DFT results

Task: estimate the DFT (PBEsol) result for Ni4PtPdFe2 (Pm, No. 6) (2:2 superlattice).
Answer: formation energy -0.1 eV per atom

Task: estimate the DFT (PBE) result for Pb2Si2CGe3 (Pmm2, No. 25).
Answer: formation energy 0.4 eV per atom

Q: What does LAK give for Cd2Sn2SSe2Te (Pmm2) (2 + 2 superlattice) (remark: doubtful: it includes the strain energy of another functional's geometry)?
A: The formation energy is -0.4 eV per atom.

Q: What does PBEsol+D3(BJ) give for cubic perovskite barium germanate (remark: doubtful: it includes the strain energy of another functional's geometry)?
A: The formation energy is -2.3 eV per atom.

Q: What does DFT (LDA) give for MoZnSrBaO6 (R-3m, No. 166) (2:2 superlattice)?
A: The formation energy is -2.7 eV per atom.

Task: estimate the rev-vdW-DF2 result for SnAuLu (P63mc, No. 186).
Answer: formation energy -0.7 eV per atom

Q: What does RPBE give for Cu2OSe (C2) (remark: doubtful: it includes the strain energy of another functional's geometry)?
A: The formation energy is -0.1 eV per atom.

Q: What does DFT (LDA) give for GaAlAsSb (Pm, No. 6) (2:2 superlattice)?
A: The formation energy is -0.2 eV per atom.

Task: estimate the DFT (PBEsol) result for Sn2Pd2Ni2AuAg (P3m1, No. 156) (1:1 superlattice).
Answer: formation energy 0.0 eV per atom

Task: estimate the DFT (r2SCAN) result for FeCo2CSn (P4/mmm, No. 123) (remark: doubtful: it includes the strain energy of another functional's geometry).
Answer: formation energy 0.1 eV per atom